DFT results

crystal; system; functional; remark; log10 of the rate constant (s⁻¹) for reaction from the adsorbed state at 300 °C; log10 of the rate constant (s⁻¹) for reaction from the adsorbed state at 400 °C
α-cristobalite SiO₂(101) surface with 4.9 single silanol groups/nm²; reaction OH* + phenol → OPh* + H2O (surface group's replacement), slab area 1.63 nm² per cell; transition-state theory on r²SCAN+rVV10; not checked against measurements; -0.1; 1.7